Q: What does r²SCAN give for a neutral native Sr interstitial in Sr<sub>5</sub>InGa<sub>5</sub> (space group P-6m2) (33-atom supercell)?
A: The mean density of states in a window of roughly ±0.4 eV centred on E<sub>F</sub> is 0.446 states/eV per atom.

Task: estimate the LDA result for Sr substituting for Y in YNi2Zn3 (space group P6/mmm) (1 in 6).
Answer: mean density of states in a window of roughly ±0.4 eV centred on E<sub>F</sub> 0.589 states/eV per atom

Q: What does r2SCAN+rVV10 give for the MnCo<sub>5</sub>Ga<sub>6</sub> (0 0 1) surface (space group Immm) (t<sub>film</sub> = 18.0 Å)?
A: The net magnetic moment μ is 0.62 μ_B/atom.

Task: estimate the BEEF-vdW result for a neutral In-on-Al antisite in ZrZnInAl (space group Pmmm) (32-atom supercell).
Answer: mean density of states in a window of roughly ±0.4 eV centred on E<sub>F</sub> 0.282 states/eV per atom

Task: estimate the GGA-PBEsol result for the U<sub>2</sub>Co<sub>2</sub>Al (1 0 0) surface (space group P4/mbm) (t<sub>film</sub> = 7.0 Å).
Answer: mean density of states in a window of roughly ±0.2 eV centred on E<sub>F</sub> 2.080 states/eV per atom, near-E<sub>F</sub> spin polarization 48.46 % and max. atomic spin moment m<sub>s</sub> 1.775 μ_B

Q: What does r²SCAN give for ilmenite-type CdTiO<sub>3</sub>?
A: The median optical transition energy is 6.749 eV.

Task: estimate the LDA result for a neutral Au-on-Cu antisite in PdAu6Cu (space group P4/mmm) (32-atom cell).
Answer: mean density of states in a window of roughly ±0.4 eV centred on E<sub>F</sub> 0.307 states/eV per atom

Q: What does SOGGA give for the Li<sub>2</sub>NbF<sub>6</sub> (10-11) surface (space group P-31m) (t<sub>film</sub> = 12.5 Å) (remark: doubtful: it includes the strain energy of another functional's geometry)?
A: The γ<sub>surf</sub> is 0.31 J m⁻².

Task: estimate the GGA-PBEsol result for the Ba<sub>2</sub>O (1 0 0) surface (space group P4/nmm) (t<sub>film</sub> = 10.1 Å).
Answer: calculated band-gap energy 0.00 eV

Task: estimate the HSE result for a neutral Nb vacancy (site 1 of 2) in Nb<sub>3</sub>WMo<sub>4</sub> (space group P4/mmm) (relative to the pure elements, supercell of 32 atoms) (remark: doubtful: it includes the strain energy of another functional's geometry).
Answer: formation enthalpy 5.54 eV

Q: What does OFR2 give for Pb substituting for Sn in Zn2SnGeAs4 (space group I-4) (1 in 5) (remark: doubtful: it includes the strain energy of another functional's geometry)?
A: The substitutional energy is 0.60 eV.

Task: estimate the MACE-MPA-0 (machine-learned potential) result for Mg<sub>2</sub>ZnN<sub>2</sub> (space group C2/m) (remark: doubtful: it relaxed to a cell whose proportions differ from the given one's by over 8%).
Answer: enthalpy of formation -0.50 eV per atom